Computed values

We ran r2SCAN+D3(BJ)-ATM on InAl$_{3}$PAs$_{3}$ (No. 25) (under 2 GPa pressure) and found that its wavenumber of the lowest-lying optical phonon at the Brillouin zone centre (negative if imaginary) is 59.31 cm-1, its average high-frequency dielectric constant is 8.542 and its n$_{avg}$ (long-wavelength limit, mean over directions) is 2.923.
We ran BEEF-vdW on NaInTe2 (P-3m1) and found that its ΔE$_{f}$ is -0.5 eV per atom.